compound & space group & theory & result \\
\hline
Ba$_{2}$MgAu$_{4}$In$_{3}$ & P$\bar{4}$m2 & r2SCAN meta-GGA & atomic volume 26.2 Å³/atom \\
La$_{2}$AgInTe$_{5}$ & Cmc2$_{1}$ & r²SCAN+rVV10 & formation enthalpy -1.15 eV/atom \\
K$_{2}$MnV$_{4}$O$_{12}$ & P2$_{1}$/c & r²SCAN+U & hole effective mass along [001] 2.7 m_e; hole effective mass along the b axis 2.9 m_e \\
NiPt$_{6}$Ag & P4/mmm & r2SCAN meta-GGA & electronic DOS at the Fermi energy 0.85 per eV per atom \\
Sc$_{2}$Rh$_{3}$Zn$_{2}$ & C2/m & r2SCAN meta-GGA & electric field gradient V$_{zz}$ at Sc 1.84 ×10²¹ V/m²; electric field gradient asymmetry η at the scandium nucleus 0.73; magnitude of e²qQ/h at the Sc site 9.79 MHz; highest Sc NQR frequency 1.98 MHz; electric field gradient V$_{zz}$ at Zn -4.50 ×10²¹ V/m²; electric field gradient asymmetry η at the zinc nucleus 0.81 \\
La$_{2}$Pt$_{3}$Ga$_{4}$Sn & P$\bar{4}$m2 & r2SCAN meta-GGA & mean Bader effective charge Q$_{B}$ of La 1.62 e; mean Bader effective charge Q$_{B}$ of Pt -1.44 e; mean Bader effective charge Q$_{B}$ of Ga 0.27 e; mean Bader effective charge Q$_{B}$ of Sn -0.01 e \\
Hf$_{3}$Pd$_{12}$Cu & P4/mmm & r2SCAN meta-GGA & interband ε$_{2}$ at 3 eV 19; interband ε$_{2}$ at 5 eV 7.4 \\
Sc6BiAs2Se3 & C2/m & r2SCAN meta-GGA & unscreened Drude plasma frequency ħω_p 3.31 eV; smallest principal value of unscreened ħω_p 2.48 eV; position of the lowest plasmon resonance 17.47 eV; α$_{s}$ (opaque sample) 59 %; light transmittance τ$_{v}$ of a 10 nm layer 46 %; hyperbolic bandwidth 0.00 eV \\
VPd$_{8}$In$_{2}$ & C2/m & r2SCAN meta-GGA & largest local spin moment inside an integration sphere 1.86 μB \\
Sc3Mg2Pd & Cmmm & r2SCAN meta-GGA & interband ε$_{2}$ at 3 eV 6.8; interband ε$_{2}$ at 5 eV 7.9 \\
MnNi$_{7}$As$_{2}$Te$_{2}$ & I4/mmm & r2SCAN meta-GGA & formation enthalpy -0.18 eV/atom \\
In$_{2}$S$_{5}$ & C2/c & r²SCAN+rVV10 & electron effective mass at 15° from the a axis 0.32 m_e; conduction-band effective mass normal to that direction 0.47 m_e \\
La$_{2}$Bi$_{4}$O$_{9}$ & P$\bar{3}$c1 & r2SCAN meta-GGA & mean Bader atomic volume of lanthanum 19.2 Å^3; mean Bader atomic volume of bismuth 19.8 Å^3; mean Bader atomic volume of oxygen 14.8 Å^3 \\
Sr$_{11}$InP$_{9}$ & Iba2 & r²SCAN+rVV10 & mean Bader atomic volume of strontium 19.9 Å^3; mean Bader atomic volume of indium 21.5 Å^3; mean Bader atomic volume of phosphorus 36.4 Å^3 \\
beryllium selenide & P4/nmm & r²SCAN+rVV10 & formation enthalpy -0.79 eV/atom \\
Zr6AgBi2 & P-62m & r2SCAN meta-GGA & interband ε$_{2}$ at 3 eV 12; interband ε$_{2}$ at 5 eV 8.9 \\